TaW$_{2}$Si$_{6}$ [C222] by r2SCAN => density 9.68 g/cm³, energy above competing phases 55 meV/atom, cohesive energy 6.07 eV/atom, states at Fermi level 0.21 per eV per atom
TaNb$_{2}$C$_{3}$ [C2/m] by PBEsol => formation energy -0.6 eV/atom
orthorhombic gadolinium manganite by r2SCAN+U => shear modulus 75 GPa, Young's modulus 196 GPa
BiMnO3 [Pnma], (101) surface by r2SCAN => work function 3.7 eV
BaMgO2 [P3121] by HSE06 => calculated least direct gap 4.82 eV, calculated band gap with spin-orbit coupling 4.71 eV
CuSi26C27 [F-43m] by r2SCAN => volume 10 Å³/atom
Y$_{2}$Cu$_{3}$ [Cmcm], (010) slab by r2SCAN => adsorption energy of OH by r2SCAN -2.28 eV, adsorption energy of Cl by r2SCAN -2.88 eV, adsorption energy of Cl less that of OH by r2SCAN -0.597 eV
Ga$_{4}$SnSb$_{2}$Se [I$\bar{4}$2m] by r2SCAN+rVV10 => elongation of the equilibrium shape 1.13, flatness of the equilibrium shape 1, share of the equilibrium shape on its main form of face 40 %, mean surface energy of the equilibrium shape 0.68 J/m², formation energy of a 5 nm particle -0.080 eV per atom, sphericity of the equilibrium shape 0.96
olivine-type Ca$_{2}$SiSe$_{4}$, gap: HSE06, wavelength: 589, thickness: 500 by r2SCAN => calculated Kane energy of the transition across the least direct gap 0.06 eV
magnesium boronitride [P6$_{3}$/mmc] by r2SCAN => shear modulus 41 GPa, Young's modulus 110 GPa
GeSiS$_{4}$ [P2$_{1}$/c] by r2SCAN+rVV10 => volume 24 Å³/atom
Co$_{3}$Ga$_{4}$(PO$_{4}$)$_{6}$ [P$\bar{1}$] by HSE06, on the structure from r2SCAN+U, of the electrons alone, at long wavelengths => refractive index 1.733, birefringence 0.027
Cu2ZnSiTeSe3 [Cm], (111) surface by r2SCAN => surface energy 0.4 J/m2
Ca$_{4}$Sb$_{2}$Te [Fd$\bar{3}$m] by HSE06 => calculated least direct gap 1.69 eV, calculated band gap with spin-orbit coupling 1.53 eV
yttrium hexacyanocobaltate(III) [P6$_{3}$/mmc], Cd interstitial by r2SCAN => binding energy of one added Cd atom -0.86 eV, volume that one added Cd atom takes up -0.5 Å³, change of the cell's net moment with one Cd atom added 0.00 μB
delafossite silver indium oxide by G0W0 with the Wannier-Mott model (from r2SCAN) (remark: estimated for the indirect exciton, with the direct one at 2.59 eV, and with the binding by the Wannier-Mott model) => calculated optical gap by G0W0 and the Bethe-Salpeter equation 1.70 eV; vs lab value: band gap = 1.9 eV (α, delafossite)